{"compound": "OH-terminated α-cristobalite SiO2(101) bearing 4.9 single Si–OH groups per square nanometer", "system": "adsorbed product of the step Hf-O-H* + Zr(NMe2)4 → Hf-O-Zr(NMe2)3* + HNMe2 (earlier: HfCl4 binds at O-H and loses Cl as HCl, then H2O replaces the grafted group's Cl with OH, releasing HCl (three times)), surface concentration Γ = 0.61 nm⁻²", "method": "r2SCAN on r2SCAN+rVV10 geometries", "remark": "the product may have lower forms", "ΔE_vac (adsorbate-covered minus adsorbate-free surface) [eV]": -0.66}